SCAN+rVV10 gives Cd2GeSe4 in I-42m, No. 121 (remark: doubtful: it includes the strain energy of another functional's geometry) an energy of formation of -0.49 eV/atom. rMS-RPBEl predicts that barium zirconium ruthenium oxide (Ba3ZrRu2O9) in P63/mmc, No. 194 (remark: doubtful: it includes the strain energy of another functional's geometry) has an energy of formation of -2.17 eV/atom. BEEF-vdW gives the Cu-Sn compound Cu2Sn3 in R-3c, No. 167 (remark: doubtful: it includes the strain energy of another functional's geometry) an energy of formation of 0.10 eV/atom. DFT-LDA gives MgCoGa2 in P21/c (remark: doubtful: it includes the strain energy of another functional's geometry) an energy of formation of -0.33 eV/atom.